- BaZn$_2$ (Imma, orthorhombic), substitutional lanthanum impurity at the barium site, 1 in 8: r²SCAN lattice constant a 5.028 Å, lattice constant b 8.038 Å, lattice constant c 7.481 Å, mean distance from the doped site to its 16 nearest neighbours 3.522 Å, change in volume per atom -2.164 %
- β-gallium monosulfide, substitutional antimony impurity at the sulfur site, 1 in 16: r2SCAN+D3(BJ) lattice constant a 3.605 Å, lattice constant c 15.64 Å, mean distance from the doped site to its 3 nearest neighbours 2.607 Å, change in volume per atom 2.283 %
- Y$_2$Pt$_3$ZnCd$_2$ (Cm, monoclinic): r²SCAN lattice constant a 8.002 Å, lattice constant b 4.611 Å, lattice constant c 8.713 Å, density 10.88 g/cm³, mean distance to the nearest neighbour 2.762 Å, mean distance from Zn to its 11 nearest neighbours 2.929 Å
- Pt$_2$PdNi$_5$ (R3m, rhombohedral), substitutional silver impurity at the nickel site (site 1 of 5), 20% Ag: PBEsol lattice constant a 2.671 Å, lattice constant c 50.81 Å, mean distance from the doped site to its 12 nearest neighbours 2.726 Å, change in volume per atom 5.631 %
- CuSn$_2$GaO$_4$ (C2/m, monoclinic), substitutional sulfur impurity at the oxygen site (next to 1 Ga and 3 Sn), 1 in 16: r²SCAN lattice constant a 12.23 Å, lattice constant b 3.298 Å, lattice constant c 6.197 Å, mean distance from the doped site to its 4 nearest neighbours 2.540 Å, change in volume per atom 6.922 %
- CoPt$_2$Cu (P4/mmm, tetragonal): r²SCAN lattice constant a 2.720 Å, lattice constant c 7.241 Å, density 15.89 g/cm³, mean distance to the nearest neighbour 2.634 Å, shortest distance between two atoms 2.626 Å
- WMo$_3$Se$_6$Te$_2$ (Cm, monoclinic): r2SCAN+rVV10 lattice constant a 27.58 Å, lattice constant b 3.363 Å, lattice constant c 5.814 Å
- AgCl (P42/mnm): PBEsol lattice constant a 7.057 Å, lattice constant c 4.280 Å, density 4.467 g/cm³, mean distance to the nearest neighbour 2.506 Å, shortest distance between two atoms 2.506 Å; vs expt.: AgCl (rock salt, Fm-3m): density 5.59 g/cm³
- Ba$_3$SnTe$_4$ (Pmm2, orthorhombic): HSE06 lattice constant a 4.843 Å, lattice constant b 13.79 Å, lattice constant c 4.997 Å, density 5.182 g/cm³, mean distance to the nearest neighbour 3.318 Å, mean distance from Ba to its 6 nearest neighbours 3.486 Å
- Cs2VBr6 (Fm-3m): r²SCAN lattice constant a 10.75 Å
- Mn2Fe2Co (I4/mmm), Mg substituting for Mn, 1 in 10: PBEsol lattice constant a 2.780 Å, lattice constant c 14.28 Å, mean distance from the doped site to its 14 nearest neighbours 2.631 Å, change in volume per atom 1.651 %
- TaWS$_2$Te$_2$ (P3m1, trigonal): r2SCAN+D3(BJ) lattice constant a 3.382 Å, lattice constant c 26.64 Å
- Nb$_2$CN (P$\bar{6}$m2, hexagonal), substitutional chlorine impurity at the carbon site, 1 in 8: r²SCAN lattice constant a 3.046 Å, lattice constant c 11.17 Å, mean distance from the doped site to its 6 nearest neighbours 2.402 Å, change in volume per atom 2.662 %
- Ba$_2$Mg$_{17}$ (R$\bar{3}$m, rhombohedral), substitutional strontium impurity at the barium site, 1 in 4: r²SCAN lattice constant a 10.60 Å, lattice constant c 15.49 Å, mean distance from the doped site to its 19 nearest neighbours 3.886 Å, change in volume per atom -0.799 %
- corundum-type gallium sesquioxide: PBEsol lattice constant a 5.006 Å, lattice constant c 13.46 Å; vs expt.: a = 4.982, c = 13.439 Å (corundum)
- Ba$_2$ZrTiN$_4$ (P4mm, tetragonal), substitutional oxygen impurity at the nitrogen site (next to 1 Zr), 1 in 16: r²SCAN lattice constant a 4.071 Å, lattice constant c 8.218 Å, mean distance from the doped site to its nearest neighbour 2.025 Å, change in volume per atom -0.595 %